First-principles data

compound; symmetry; case; theory; remark; result
Ag2HgSnSe2Te2; C2; -; PET-OMat-S (machine-learned potential); -; "G_H 12.44 GPa; VRH Young's modulus 33.52 GPa; polycrystalline Poisson's ratio ν (Hill average) 0.347; longitudinal sound speed in the polycrystalline material 2.936 km s⁻¹; transverse sound velocity v_t of the polycrystalline aggregate 1.420 km s⁻¹; Debye temperature from elastic constants 149.8 K"
PdCa8; No. 225; -; HSE; -; "G_H 10.42 GPa; VRH Young's modulus 26.44 GPa; C11 28.06 GPa; C12 14.51 GPa; C44 13.91 GPa"
Sn3S2Se; No. 15; -; PET-OMAD-S (machine-learned potential); -; "G_H 23.17 GPa; VRH Young's modulus 60.87 GPa; polycrystalline Poisson's ratio ν (Hill average) 0.314; longitudinal sound speed in the polycrystalline material 3.889 km s⁻¹; transverse sound velocity v_t of the polycrystalline aggregate 2.027 km s⁻¹; Debye temperature from elastic constants 232.5 K"
Al3AgIn4; No. 123; -; PET-MAD-S 1.6 (machine-learned potential); -; "G_H 7.62 GPa; VRH Young's modulus 21.86 GPa; C11 68.93 GPa; C12 54.57 GPa; C13 46.59 GPa; C33 73.94 GPa"
Cd5ZnS2Te4; No. 156; -; PET-OMat-S (machine-learned potential); -; "G_H 14.83 GPa; VRH Young's modulus 39.62 GPa; C11 60.31 GPa; C12 31.50 GPa; C13 26.49 GPa; C33 72.39 GPa"
CdTlSbBr6; No. 149; -; PET-OMAD-S (machine-learned potential); -; "G_H 5.19 GPa; VRH Young's modulus 14.07 GPa; C11 29.66 GPa; C12 17.90 GPa; C13 12.38 GPa; C33 15.47 GPa"
CsBH2F2; No. 115; Pmm2 ordered phase, 67% dissimilar pairs; SevenNet-l3i5 (machine-learned potential); -; "G_H 4.20 GPa; VRH Young's modulus 10.75 GPa; highest Gamma-point phonon wavenumber of the calculated cell 2142 1/cm; total energy with respect to the Imm2-ordered phase 2.694 meV per atom; polycrystalline Poisson's ratio ν (Hill average) 0.279; longitudinal sound speed in the polycrystalline material 2.289 km s⁻¹"
CuCo4Sr2Sb3; No. 115; -; SevenNet-l3i5 (machine-learned potential); -; "G_H 23.43 GPa; VRH Young's modulus 63.65 GPa; C11 117.1 GPa; C12 31.60 GPa; C13 70.00 GPa; C33 104.6 GPa"
AlMn3B4; No. 47; -; SevenNet-l3i5 (machine-learned potential); doubtful: it relaxed to a cell whose proportions differ from the given one's by over 8%; "G_H 89.37 GPa; VRH Young's modulus 236.9 GPa; polycrystalline Poisson's ratio ν (Hill average) 0.325; longitudinal sound speed in the polycrystalline material 7.795 km s⁻¹; transverse sound velocity v_t of the polycrystalline aggregate 3.968 km s⁻¹; Debye temperature from elastic constants 646.3 K"
HfWCN; P3m1; -; MACE-MPA-0 (machine-learned potential); -; "G_H 87.40 GPa; VRH Young's modulus 235.3 GPa; C11 354.5 GPa; C12 147.1 GPa; C13 205.8 GPa; C33 545.2 GPa"
Ni3Co3FeMn; No. 66; -; MEAM (force field); -; "G_H 81.51 GPa; VRH Young's modulus 215.1 GPa; highest Gamma-point phonon wavenumber of the calculated cell 301.9 1/cm; total energy with respect to the C2/m-ordered phase -3.711 meV per atom; polycrystalline Poisson's ratio ν (Hill average) 0.320; longitudinal sound speed in the polycrystalline material 5.996 km s⁻¹"
NiAs-type magnesium selenide; -; -; optB88-vdW; -; "G_H 34.90 GPa; VRH Young's modulus 88.43 GPa; C11 110.9 GPa; C12 46.04 GPa; C13 27.68 GPa"
Ni2Pd3CoFe2; No. 160; -; MACE-MPA-0 (machine-learned potential); -; "G_H 66.20 GPa; VRH Young's modulus 175.8 GPa; C11 274.0 GPa; C12 126.0 GPa; C13 106.8 GPa; C33 305.1 GPa"
NaCuSe; P63/mmc; -; vdW-DF3-opt2; -; "G_H 22.70 GPa; VRH Young's modulus 57.96 GPa; C11 124.7 GPa; C12 58.66 GPa; C13 17.09 GPa; C33 38.73 GPa"
CaRb2Cl2Br2; No. 139; -; SevenNet-l3i5 (machine-learned potential); -; "G_H 7.95 GPa; VRH Young's modulus 20.64 GPa; C11 37.03 GPa; C12 8.55 GPa; C13 8.35 GPa; C33 29.54 GPa"
SnMg4Te5; No. 44; -; PET-OMat-S (machine-learned potential); -; "G_H 3.77 GPa; VRH Young's modulus 10.87 GPa; polycrystalline Poisson's ratio ν (Hill average) 0.442; longitudinal sound speed in the polycrystalline material 3.067 km s⁻¹; transverse sound velocity v_t of the polycrystalline aggregate 0.988 km s⁻¹; Debye temperature from elastic constants 100.7 K"